bare Cu(110) surface, recoil ejection of Cu from the surface, outermost Cu atom (7 Cu–Cu bonds to the surface) given a recoil energy of 4.723 eV along the outward normal, 0.72 nm² cell, 0 K, single trajectory by r2SCAN molecular dynamics → Cu restoring force (t = 154.33 fs) 0.32 eV/Å